Simulation summary

In4GaN2As3 (R3m) by PET-MAD-S 1.6 (machine-learned potential) → minimum optical phonon frequency ω_min at the Γ point (imaginary modes negative) 32.04 cm-1
TiCuInAl (P4mm), on the lattice of MnCuInAl by PBE → mean NN distance 2.623 Å, average distance from the Ti site to its 13 nearest neighbors 2.888 Å
Zn2Ni3O5 (R-3m), spins alternating (11-20) planes by PBEsol+U (remark: doubtful: it includes the strain energy of another functional's geometry) → total energy relative to the FM-initialised calculation 4.93 meV per Ni atom
RbKTiCl6 (F-43m), +0.5% uniaxial strain along [001] by PBEsol → density ρ 2.711 g/cc, mean NN distance 2.586 Å, shortest bond length from Ti to its first coordination sphere 2.334 Å, largest Ti–ligand distance in the first coordination shell 2.337 Å, mean strain normal to the load axis -0.158 %
MoReSe4, sheet, +1.6% uniaxial strain in its plane, at right angles to a shortest lattice vector by SevenNet-0 (machine-learned potential) → energy relative to the unstrained structure 1.179 meV atom⁻¹, σ_2D (uniaxial, tensile positive) 0.744 N/m
B3Sb2As (Imm2), -1.5% isotropic strain within the (001) plane by LDA → conduction-band effective mass 0.29 m_e
intermetallic KHg (P-1), -1.5% isotropic strain within the (001) plane by PBEsol → theoretical band-gap energy 0.0 eV [experiment: unstrained KHg (P-1): band gap = 0 eV (a metal, no gap)]
fcc iron by PBE (remark: not the ground state) → elastic stiffness coefficient c12 147.7 GPa, elastic stiffness coefficient c44 181.3 GPa, maximum local spin moment 1.043 μ_B [experiment: C12 = 122 GPa (γ (fcc), single crystal, 1428 K, adiabatic, approximate), C44 = 77 GPa (fcc, 1428 K), ordered moment = 0.7 μB (fcc, for Fe, metastable fcc phase)]
SbGaN2 (P3m1) by rSCAN (remark: doubtful: the gap is so narrow that the bands may be inverted) → hole effective mass (harmonic mean over directions) 1.026 m_e
ordered Al0.25Ga0.75N (P3m1), -1.5% [11-20] uniaxial strain by PBE → conduction-band effective mass 0.21 m_e
scheelite lanthanum niobate, (001) biaxial strain, ε_∥ = +2%, ε_⊥ = 0 by PBEsol (remark: doubtful: the k-points may have missed a band edge, or a crossing of bands) → conduction-band effective mass 2.76 m_e
ordered PbS0.125Se0.875 (Amm2) by rev-vdW-DF2 → lattice parameter a 12.32 Å, unit-cell edge length b 8.679 Å, lattice parameter c 8.683 Å, density ρ 8.018 g/cc, mean NN distance 3.038 Å, shortest bond length from S to its first coordination sphere 2.973 Å